Simulation summary

Within LAK, hexagonal CoMnSc12Te4 (P-62m, hexagonal) is found to have a N(E) within ~0.4 eV of EF of 0.888 states/eV per atom. Within LAK, HfZr2TaO8 (P-4m2) (remark: doubtful) is found to have a N(E) within ~0.4 eV of EF of 0.304 states/eV per atom. monoclinic S8Sn2TiZr (P2/m, monoclinic) (in the ZrTiSn2Se8 lattice) was studied in PBE+D3(BJ), where its N(E) within ~0.4 eV of EF equals 0.189 states/eV per atom. hexagonal C6MoNbRu4 (P-6m2, hexagonal) (uniaxial strain ε = +4.5% along [0001]) was studied in revTPSS, where its N(E) within ~0.4 eV of EF equals 0.547 states/eV per atom. hexagonal Al2Ni7Si2 (P-6m2, hexagonal) was studied in vdW-DF, where its N(E) within ~0.4 eV of EF equals 0.522 states/eV per atom. tetragonal CdO2Sn (P4mm, tetragonal) was studied in r2SCAN (remark: doubtful: the average over energy may be far from the value at the Fermi level itself, and can even change the other way), where its N(E) within ~0.4 eV of EF equals 0.283 states/eV per atom. HfZrCN (P2/m) (P2/m order with 25% unlike pairs) was studied in PW91, where its N(E) within ~0.4 eV of EF equals 0.241 states/eV per atom. Within r2SCAN+rVV10, orthorhombic CN3Ti8 (C222, orthorhombic) (4 GPa) is found to have a N(E) within ~0.4 eV of EF of 0.449 states/eV per atom. Within SCAN, ReO3-type F3Ti is found to have a N(E) within ~0.4 eV of EF of 0.511 states/eV per atom, a spin polarization near the Fermi level of 99.85 % and a maximum site-projected spin moment of 0.930 μB. trigonal AlC3Ti2W2 (P3m1, trigonal) was studied in r2SCAN, where its N(E) within ~0.4 eV of EF equals 0.279 states/eV per atom. Within PBEsol, tetragonal CdFeTe2 (P-4m2, tetragonal) (+3% biaxial strain parallel to (001), zero out-of-plane strain) (remark: doubtful) is found to have a N(E) within ~0.4 eV of EF of 0.737 states/eV per atom. Within PBE, orthorhombic Al2As3Ga (Cmcm, orthorhombic) (4 GPa) is found to have a N(E) within ~0.4 eV of EF of 0.381 states/eV per atom. Within r2SCAN+rVV10, trigonal AlB5N3P3 (P3m1, trigonal) is found to have a N(E) within ~0.4 eV of EF of 0.251 states/eV per atom. rhombohedral C8Li2Pd3S (R-3m, rhombohedral) (in the Li2Pd3SO8 lattice) was studied in r2SCAN, where its N(E) within ~0.4 eV of EF equals 0.595 states/eV per atom. TaRu3 (R-3m) was studied in SCAN, where its N(E) within ~0.4 eV of EF equals 1.048 states/eV per atom. Ta2Mo2Se7Te (P3m1) was studied in r2SCAN+rVV10, where its N(E) within ~0.4 eV of EF equals 0.348 states/eV per atom. Within LDA, cubic Si (Pm-3m, cubic) (remark: doubtful) is found to have a N(E) within ~0.4 eV of EF of 0.426 states/eV per atom. hexagonal Fe4NbSc (P-6m2, hexagonal) (2.5 GPa) was studied in PBE, where its N(E) within ~0.4 eV of EF equals 1.042 states/eV per atom, its spin polarization near the Fermi level equals -4.18 % and its maximum site-projected spin moment equals 1.725 μB. Within r2SCAN, monoclinic N8Nb4Ta3V (Cm, monoclinic) (ε_biax = +2.4% in the (001) plane) is found to have a N(E) within ~0.4 eV of EF of 0.110 states/eV per atom, an E(ε) − E(0) of 27.73 meV/atom and an average in-plane stress (tensile positive) of 16.50 GPa. hexagonal Fe2Y (P63/mmc, hexagonal) (NSP calculation) was studied in PBEsol, where its N(E) within ~0.4 eV of EF equals 1.706 states/eV per atom and its ΔE relative to the FM-initialized calculation equals 147.6 meV per Fe atom. tetragonal EuSn3 (P4/mmm, tetragonal) was studied in r2SCAN, where its N(E) within ~0.4 eV of EF equals 0.735 states/eV per atom and its maximum site-projected spin moment equals 6.824 μB. orthorhombic AgZr2 (Cmmm, orthorhombic) was studied in LDA, where its N(E) within ~0.4 eV of EF equals 1.378 states/eV per atom. Within r2SCAN, monoclinic Nb2O8TaTi (Pm, monoclinic) (ε_biax = -0.8% in the (010) plane) is found to have a N(E) within ~0.4 eV of EF of 0.499 states/eV per atom, an E(ε) − E(0) of 2.061 meV/atom and an average in-plane stress (tensile positive) of -2.985 GPa. orthorhombic Al2Os (Immm, orthorhombic) was studied in r2SCAN, where its N(E) within ~0.4 eV of EF equals 0.565 states/eV per atom, its spin polarization near the Fermi level equals -13.67 % and its maximum site-projected spin moment equals 0.327 μB.